Calculations on rhombohedral B2 Ir7 Lu3 (R-3m) with DFT-r2SCAN yield an energy of formation of -0.79 eV per atom.
Calculations on CsAs (P21/c) with DFT-HSE06 yield a calculated band gap of 1.20 eV.
With DFT-PBE, we obtain for hexagonal Au1 Ba1 Pb1 (P-62m) a density of 9.49 g/cm³, an energy above competing phases of 11 meV/atom, a cohesive energy of 3.23 eV/atom and a states at Fermi level of 0.52 per eV per atom.
With DFT-r2SCAN, we obtain for rhombohedral Al2 Ga1 O6 Sc1 (R3) a shear modulus of 117 GPa and a Young's modulus of 299 GPa.
With r2SCAN+U, we obtain for cubic F6 Mn1 Ni1 (Fm-3m) a lead of parallel spins with both orders on one structure of 31.9 meV per magnetic atom, a change of the lead of parallel spins for each 1% more volume of -0.97 meV per magnetic atom, an excess volume of parallel spins over the opposed order of -0.28 % and a size of the moments with parallel spins over that in the opposed order of 1.01.
With DFT-r2SCAN, we obtain for tetragonal F5 Ga1 In2 (P4/mmm) a net moment of 0.00 μB per atom.
With DFT-HSE06, we obtain for cubic ordered RbI0.25Br0.75 (Im-3m) a calculated least direct gap of 5.00 eV.
With DFT-HSE06, we obtain for monoclinic Hf1 N1 O3 Ta1 (P21) a volume of 10.8 Å³ per atom.
With DFT-r2SCAN, we obtain for monoclinic N9 Ta6 U2 (C2/m) a density of 13.96 g/cm³, an energy above competing phases of 77 meV/atom, a cohesive energy of 7.36 eV/atom and a states at Fermi level of 0.12 per eV per atom.
Calculations on tetragonal Cu3 Ru2 Sc3 Zn4 (P4/mmm) (non-spin-polarized) with DFT-r2SCAN yield a density of 7.34 g/cm³, a cohesive energy of 3.84 eV/atom and a states at Fermi level of 0.32 per eV per atom.
With DD-RSH-CAM with spin-orbit coupling, we obtain for SnSi3S8 (P1) a calculated band gap of 4.39 eV.
Calculations on SrAgSb (P63/mmc) with DFT-HSE06 yield a calculated band gap of 0.44 eV.